Sr3CoN3 (Cmcm) was studied in PBEsol, where its largest atomic spin magnetic moment equals 1.166 Bohr magnetons.
Sn4S3Te (Amm2) (-0.8% biaxial strain in the (100) plane) was studied in r²SCAN, where its longest center-to-vertex distance in the S coordination polyhedron equals 3.318 Å.